Computed values

FeB-type HfSi, (100) facet, 3.4 Å thick film / GGA-PBE / average distance from each atom to its closest neighbor: 2.548 Å / separation of the film's two opposite outermost atomic planes: 1.945 Å / shortest interatomic distance: 2.481 Å
Si₂CO₂ (I4̄m2), two-dimensional structure, 1-layer-thick film / PBE+D3(BJ) / average distance from each atom to its closest neighbor: 1.717 Å / thickness d from the bottommost to the topmost atom: 3.867 Å / lattice parameter a: 2.936 Å
Ba₂MnO₃ (C2/c), (001) facet, 19.0 Å thick film / GGA-PBE (remark: not the ground state) / average distance from each atom to its closest neighbor: 2.210 Å / separation of the film's two opposite outermost atomic planes: 17.67 Å / shortest interatomic distance: 1.916 Å
NbMoAs₄ (C2/m), (100) facet, 8.4 Å thick film / GGA-PBE / average distance from each atom to its closest neighbor: 2.706 Å / separation of the film's two opposite outermost atomic planes: 7.076 Å / shortest interatomic distance: 2.690 Å